First-principles data

formula & system & method & partial charge on Te from IAO population analysis [e] & mean partial charge per fluorine ligand in the intrinsic atomic orbital basis [e] & OH ligand charge (IAO) [e] & IAO partial charge of the most positively charged hydrogen atom [e] \\
\hline
[TeF6(OH)]⁻(aq) & pentagonal bipyramid, 2S+1 = 1 & ωB97M-V/SMD//B3LYP-D4 with no outer waters & 3.02 & -0.61 & -0.39 & 0.437 \\